DFT results

Task: estimate the DD-PBE0 on HSE06 geometries result for In on Hf's site next to Sc on Hf's site in monoclinic HfO2 [P21/c] (charge -1, spin 1/2, about C1 symmetry, nucleus: Hf with 7 O at 2.02 to 2.28 Å, 4.63 Å from the atom with the most spin) (remark: a lower, rearranged state exists; the isotropic part lacks core polarization).
Answer: isotropic hyperfine coupling constant of ¹⁷⁷Hf 7.94 MHz and axial part (A∥ − A_iso)/2 of the ¹⁷⁷Hf hyperfine tensor 0.89 MHz

Task: estimate the DD-PBE0 on HSE06 geometries result for the W_Hf–Sr_Hf center in ordered Hf0.5Zr0.5O2 [Pc, #7] (polar orthorhombic phase, Hf and Zr in alternate (001) planes, charge +1, spin 1/2, about C1 symmetry, nucleus: Hf with 7 O at 2.03 to 2.27 Å, 2.08 Å from the atom with the most spin) (remark: this charge is never the stable one; the isotropic part lacks core polarization).
Answer: isotropic hyperfine coupling constant of ¹⁷⁷Hf -24.4 MHz and axial part (A∥ − A_iso)/2 of the ¹⁷⁷Hf hyperfine tensor -0.80 MHz